formula  case  method  remark  thermochemical threshold Eth(0 K) [eV]
gas-phase ion-pair formation e⁻ + ZnCpMe → ZnMe⁺ + Cp⁻ + e⁻  -  B2GP-PLYP-D3(BJ)//ωB97X-D3(BJ)  not checked against measurements  8.49
gas-phase dissociative ionization e⁻ + SeCl(NHMe) → Se(NHMe) + Cl⁺ + 2 e⁻  -  r2SCAN-D4//ωB97X-D3(BJ)  not checked against measurements  15.62
the gas-phase dissociative electron attachment e⁻ + ZnCl2(NH3) → ZnCl(NH3) + Cl⁻  -  PBE0-D3(BJ)//ωB97X-D3(BJ)  not checked against measurements  1.06
gas-phase negative ion formation via e⁻ + CoF2(NH2) → CoF(NH2) + F⁻  -  B2GP-PLYP-D3(BJ)//ωB97X-D3(BJ)  not checked against measurements  -0.12
ion-pair production in the gas phase (e + TeO2Br → TeOBr⁺ + O⁻ + e)  -  PBE0-D3(BJ)//ωB97X-D3(BJ)  not checked against measurements  10.07
gas-phase ion-pair formation e⁻ + Ru(chd) → Ru⁻ + chd⁺ + e⁻  chd: 1,3-cyclohexadiene  B2GP-PLYP-D3(BJ)//ωB97X-D3(BJ)  not checked against measurements; an atom's spin-orbit lowering may be too small  9.77
electron-induced cleavage of a free C3H6 molecule into neutral C2H3, the CH3⁺ fragment ion and 2 outgoing electrons  parent molecule: propene  r2SCAN-D4//ωB97X-D3(BJ)  -  14.10
fragmentation of gaseous MoF2(OH) into MoF2 and OH⁻ upon electron capture  -  r2SCAN-D4//ωB97X-D3(BJ)  not checked against measurements  2.79